First-principles data

crystal & space group & system & theory & resistivity at 300 K of a square wire 8 nm wide in r2SCAN, with any correction for spin-orbit coupling [μΩ cm] \\
\hline
orthorhombic Zr$_3$GeC & Cmcm & spin-orbit: if heavy & r2SCAN meta-GGA & 26.1 \\
tetragonal Al$_4$ZnNi & P4/nbm & spin-orbit: if heavy & r2SCAN meta-GGA & 20.3 \\
fluorite-type Al$_2$Cu & - & spin-orbit: if heavy & r2SCAN meta-GGA & 13.4 \\
rhombohedral Rh$_3$Y$_4$ & R-3m & spin-orbit: if heavy & r2SCAN meta-GGA & 47.6 \\